First-principles data

When RhCoCu₂Al₆ (No. 156) is calculated with vdW-DF3-opt2, the near-Fermi-level density of states (DOS, window half-width ≈ 0.2 eV) is 0.312 states/eV per atom.

When a (100)-oriented Hf₃NbCN₂ surface (No. 107) (9.0 Å slab) is calculated with DFT (PBEsol), the near-Fermi-level density of states (DOS, window half-width ≈ 0.2 eV) is 0.507 states/eV per atom.

We ran r2SCAN meta-GGA on Y₃GaSi₃ (No. 44) and found that its near-Fermi-level density of states (DOS, window half-width ≈ 0.2 eV) is 0.377 states/eV per atom.

We ran HSE12s on YAgAl (No. 187) and found that its near-Fermi-level density of states (DOS, window half-width ≈ 0.2 eV) is 0.370 states/eV per atom.

When the (10-10) surface of Y3RuAl3Sn2 (P-62m) (6.2 Å film) is calculated with HSE06 hybrid DFT, the near-Fermi-level density of states (DOS, window half-width ≈ 0.2 eV) is 0.587 states/eV per atom.

When a (010)-oriented Y₂PdAuAl₄ surface (No. 38) (6.5 Å slab) is calculated with DFT (PBEsol), the near-Fermi-level density of states (DOS, window half-width ≈ 0.2 eV) is 0.739 states/eV per atom.

When a (110)-oriented Ti₂Nb₂CN₃ surface (No. 99) (10.8 Å slab) is calculated with r2SCAN+rVV10, the near-Fermi-level density of states (DOS, window half-width ≈ 0.2 eV) is 0.393 states/eV per atom.

When a (100)-oriented Fe₄Pt₂Pd₃ surface (No. 12) (16.0 Å slab) is calculated with HSE12s, the near-Fermi-level density of states (DOS, window half-width ≈ 0.2 eV) is 0.307 states/eV per atom and the maximum site-projected spin moment is 3.680 μB.

When a (100)-oriented Ta₆WMo surface (No. 139) (11.4 Å slab) is calculated with SOGGA (remark: doubtful), the near-Fermi-level density of states (DOS, window half-width ≈ 0.2 eV) is 0.958 states/eV per atom.

When VW (No. 227) is calculated with r2SCAN meta-GGA, the near-Fermi-level density of states (DOS, window half-width ≈ 0.2 eV) is 0.911 states/eV per atom and the average electron speed at the Fermi level is 5.055 10⁵ m/s.

When a (100)-oriented Ag₇Cu surface (No. 65) (15.5 Å slab) is calculated with DFT (PBEsol), the near-Fermi-level density of states (DOS, window half-width ≈ 0.2 eV) is 0.269 states/eV per atom.

We ran SOGGA on a (100)-oriented Zr₄CoPt surface (No. 97) (9.7 Å slab) and found that its near-Fermi-level density of states (DOS, window half-width ≈ 0.2 eV) is 1.240 states/eV per atom.

When the (100) surface of Ti2PdNi2 (P4/mbm) (10.1 Å film) is calculated with AM05, the near-Fermi-level density of states (DOS, window half-width ≈ 0.2 eV) is 0.819 states/eV per atom.

When a (101̄0)-oriented MnFeAs surface (No. 189) (10.7 Å slab) is calculated with DFT (PBEsol), the near-Fermi-level density of states (DOS, window half-width ≈ 0.2 eV) is 0.532 states/eV per atom, the DOS spin polarization near EF is -32.40 % and the maximum site-projected spin moment is 3.324 μB.

When a (112̄0)-oriented CaRhSb₂ surface (No. 160) (6.4 Å slab) is calculated with DFT (PBEsol), the near-Fermi-level density of states (DOS, window half-width ≈ 0.2 eV) is 0.530 states/eV per atom.

We ran MS0 on the (100) surface of Nb2Co2In (P4/mbm) (14.0 Å film) and found that its near-Fermi-level density of states (DOS, window half-width ≈ 0.2 eV) is 0.785 states/eV per atom.

When Mg₄ZrAg₅ (No. 123) is calculated with r2SCAN+SOC, the near-Fermi-level density of states (DOS, window half-width ≈ 0.2 eV) is 0.449 states/eV per atom.

We ran DFT (PBEsol) on the (100) surface of CoGe (Pnma) (5.4 Å film) and found that its near-Fermi-level density of states (DOS, window half-width ≈ 0.2 eV) is 0.904 states/eV per atom, its DOS spin polarization near EF is -46.76 % and its maximum site-projected spin moment is 1.036 μB.

When a (112̄0)-oriented YScSb₂ surface (No. 164) (12.6 Å slab) is calculated with HSEsol, the near-Fermi-level density of states (DOS, window half-width ≈ 0.2 eV) is 0.092 states/eV per atom.

When a (110)-oriented YZr₄Ru₅ surface (No. 123) (4.6 Å slab) is calculated with r2SCAN meta-GGA, the near-Fermi-level density of states (DOS, window half-width ≈ 0.2 eV) is 0.759 states/eV per atom.

When a (101)-oriented TiBi₂ surface (No. 140) (11.2 Å slab) is calculated with DFT (PBEsol), the near-Fermi-level density of states (DOS, window half-width ≈ 0.2 eV) is 0.724 states/eV per atom.

We ran rev-vdW-DF2 on a (100)-oriented Au₂GeSb surface (No. 59) (12.5 Å slab) and found that its near-Fermi-level density of states (DOS, window half-width ≈ 0.2 eV) is 0.440 states/eV per atom.

We ran DFT-LDA on the (010) surface of Ni3AgSn2Sb (Cm) (4.1 Å film) and found that its near-Fermi-level density of states (DOS, window half-width ≈ 0.2 eV) is 0.740 states/eV per atom.

We ran HSE06 hybrid DFT on a (100)-oriented La₄Sn₂O surface (No. 139) (4.8 Å slab) and found that its near-Fermi-level density of states (DOS, window half-width ≈ 0.2 eV) is 0.875 states/eV per atom.